Calculated properties

Cu(C4H4N2)(SCN) in P21, electrons
functional: r2SCAN + spin-orbit coupling
remark: The undoped crystal's own electrons and holes change the coefficient by 10 μV/K or more up to 10¹⁸ per cm³ at 900 K, and the second set's often at heavier doping and lower temperature too. Those values hang on the gap, and on giving electrons and holes the same relaxation time. r2SCAN usually makes a gap too narrow. HSE06 gives these bands a gap of 2.49 eV; The electrons are so heavy that they may hop rather than move in bands, which the calculation assumes
highest power factor over relaxation time (300 K): 5.9 ×10¹⁰ W/(m K² s)
highest power factor over relaxation time (600 K): 5.0 ×10¹⁰ W/(m K² s)
highest power factor over relaxation time (900 K): 3.8 ×10¹⁰ W/(m K² s)

C11H8Cl2N2OZn in C2/c, electrons
functional: r2SCAN + spin-orbit coupling
remark: The electrons are so heavy that they may hop rather than move in bands, which the calculation assumes
highest power factor over relaxation time (300 K): 4.1 ×10¹⁰ W/(m K² s)
highest power factor over relaxation time (600 K): 4.2 ×10¹⁰ W/(m K² s)
highest power factor over relaxation time (900 K): 3.5 ×10¹⁰ W/(m K² s)

magnesium oxide (MgO) in P6_3/mmc, electrons
functional: r2SCAN + spin-orbit coupling
highest power factor over relaxation time (300 K): 2.6 ×10¹⁰ W/(m K² s)
highest power factor over relaxation time (600 K): 6.7 ×10¹⁰ W/(m K² s)
highest power factor over relaxation time (900 K): 11 ×10¹⁰ W/(m K² s)

FeTa2S6 in Cm, holes
functional: HSE06 + spin-orbit coupling
highest power factor over relaxation time (300 K): 8.6 ×10¹⁰ W/(m K² s)
highest power factor over relaxation time (600 K): 17 ×10¹⁰ W/(m K² s)
highest power factor over relaxation time (900 K): 29 ×10¹⁰ W/(m K² s)

aluminum fluoride (AlF3) in P4/mbm, holes
functional: HSE06 + spin-orbit coupling
highest power factor over relaxation time (300 K): 21 ×10¹⁰ W/(m K² s)
highest power factor over relaxation time (600 K): 33 ×10¹⁰ W/(m K² s)
highest power factor over relaxation time (900 K): 39 ×10¹⁰ W/(m K² s)

chromyl fluoride (CrO2F2) in P2_1/c, electrons
functional: r2SCAN + spin-orbit coupling
remark: The electrons are so heavy that they may hop rather than move in bands, which the calculation assumes
highest power factor over relaxation time (900 K): 9.1 ×10¹⁰ W/(m K² s)

LaCuSi in P63/mmc, electrons
functional: r2SCAN + spin-orbit coupling
remark: The undoped crystal's own electrons and holes change the coefficient by 10 μV/K or more up to 10²¹ per cm³ at 300 K, up to 10²¹ at 600 K and up to 10²¹ at 900 K, and the second set's often at heavier doping and lower temperature too. Those values hang on the overlap, and on giving electrons and holes the same relaxation time. r2SCAN can close a real gap. HSE06 gives these bands no gap
highest power factor over relaxation time (600 K): 4.9 ×10¹⁰ W/(m K² s)
highest power factor over relaxation time (900 K): 7.0 ×10¹⁰ W/(m K² s)

MgCd7O8 in P3m1, holes
functional: HSE06 + spin-orbit coupling
highest power factor over relaxation time (300 K): 12 ×10¹⁰ W/(m K² s)
highest power factor over relaxation time (600 K): 29 ×10¹⁰ W/(m K² s)
highest power factor over relaxation time (900 K): 41 ×10¹⁰ W/(m K² s)

BaAl(BO3)F2 in P63/m, electrons
functional: r2SCAN + spin-orbit coupling
highest power factor over relaxation time (with a coefficient of at least 100 microvolt per K, 600 K): 13 ×10¹⁰ W/(m K² s)

NaZnAs in P4/nmm, holes
functional: HSE06 + spin-orbit coupling
highest power factor over relaxation time (with a coefficient of at least 100 microvolt per K, 300 K): 17 ×10¹⁰ W/(m K² s)

Na3As-type sodium antimonide, electrons
functional: HSE06 + spin-orbit coupling
highest power factor over relaxation time (with a coefficient of at least 100 microvolt per K, 900 K): 6.4 ×10¹⁰ W/(m K² s)

CsH5P2O6 in C2/c, holes
functional: HSE06 + spin-orbit coupling
remark: The holes are so heavy that they may hop rather than move in bands, which the calculation assumes
highest power factor over relaxation time (300 K): 11 ×10¹⁰ W/(m K² s)
highest power factor over relaxation time (600 K): 15 ×10¹⁰ W/(m K² s)
highest power factor over relaxation time (900 K): 14 ×10¹⁰ W/(m K² s)

Sr2Zn2Sb2O in P63/mmc, holes
functional: HSE06 + spin-orbit coupling
highest power factor over relaxation time (300 K): 2.5 ×10¹⁰ W/(m K² s)
highest power factor over relaxation time (600 K): 6.9 ×10¹⁰ W/(m K² s)
highest power factor over relaxation time (900 K): 14 ×10¹⁰ W/(m K² s)

Sr3GaP3 in Cmce, electrons
functional: r2SCAN + spin-orbit coupling
remark: The undoped crystal's own electrons and holes change the coefficient by 10 μV/K or more up to 10¹⁸ per cm³ at 900 K, and the second set's often at heavier doping and lower temperature too. Those values hang on the gap, and on giving electrons and holes the same relaxation time. r2SCAN usually makes a gap too narrow. HSE06 gives these bands a gap of 1.37 eV
highest power factor over relaxation time (300 K): 3.2 ×10¹⁰ W/(m K² s)

BaSrAuN in Cmcm, electrons
functional: r2SCAN + spin-orbit coupling
remark: The undoped crystal's own electrons and holes change the coefficient by 10 μV/K or more up to 10¹⁸ per cm³ at 300 K, up to 10²⁰ at 600 K and up to 10²⁰ at 900 K, and the second set's often at heavier doping and lower temperature too. Those values hang on the gap, and on giving electrons and holes the same relaxation time. r2SCAN usually makes a gap too narrow
highest power factor over relaxation time (with a coefficient of at least 100 microvolt per K, 900 K): 21 ×10¹⁰ W/(m K² s)

Ca4Ti3O10 in Pbca, electrons
functional: r2SCAN + spin-orbit coupling
highest power factor over relaxation time (300 K): 9.7 ×10¹⁰ W/(m K² s)
highest power factor over relaxation time (600 K): 22 ×10¹⁰ W/(m K² s)
highest power factor over relaxation time (900 K): 38 ×10¹⁰ W/(m K² s)

BaMg2Pb2 in P4/nmm, electrons
functional: HSE06 + spin-orbit coupling
highest power factor over relaxation time (600 K): 30 ×10¹⁰ W/(m K² s)

Sr2InGaS5 in Cmc2_1, holes
functional: HSE06 + spin-orbit coupling
highest power factor over relaxation time (300 K): 9.3 ×10¹⁰ W/(m K² s)
highest power factor over relaxation time (600 K): 23 ×10¹⁰ W/(m K² s)
highest power factor over relaxation time (900 K): 32 ×10¹⁰ W/(m K² s)

SrGa2O4 in P21/c, holes
functional: HSE06
remark: The holes are so heavy that they may hop rather than move in bands, which the calculation assumes
highest power factor over relaxation time (600 K): 5.5 ×10¹⁰ W/(m K² s)
highest power factor over relaxation time (900 K): 5.8 ×10¹⁰ W/(m K² s)

cubic antiperovskite copper palladium nitride, holes
functional: HSE06 + spin-orbit coupling
highest power factor over relaxation time (300 K): 9.0 ×10¹⁰ W/(m K² s)
highest power factor over relaxation time (600 K): 15 ×10¹⁰ W/(m K² s)
highest power factor over relaxation time (900 K): 16 ×10¹⁰ W/(m K² s)

α-germanium telluride in R3m, electrons
functional: HSE06 + spin-orbit coupling
highest power factor over relaxation time (300 K): 50 ×10¹⁰ W/(m K² s)
highest power factor over relaxation time (600 K): 170 ×10¹⁰ W/(m K² s)
highest power factor over relaxation time (900 K): 330 ×10¹⁰ W/(m K² s)

Na7Al3O8 in P-1, holes
functional: HSE06 + spin-orbit coupling
remark: The holes are so heavy that they may hop rather than move in bands, which the calculation assumes
highest power factor over relaxation time (300 K): 3.1 ×10¹⁰ W/(m K² s)
highest power factor over relaxation time (600 K): 2.8 ×10¹⁰ W/(m K² s)
highest power factor over relaxation time (900 K): 3.2 ×10¹⁰ W/(m K² s)

ZnSiP in C2/m, holes
functional: HSE06 + spin-orbit coupling
highest power factor over relaxation time (with a coefficient of at least 100 microvolt per K, 300 K): 4.3 ×10¹⁰ W/(m K² s)

LaAgTiO4 in P4/nmm, holes
functional: HSE06 + spin-orbit coupling
highest power factor over relaxation time (300 K): 23 ×10¹⁰ W/(m K² s)
highest power factor over relaxation time (600 K): 44 ×10¹⁰ W/(m K² s)
highest power factor over relaxation time (900 K): 52 ×10¹⁰ W/(m K² s)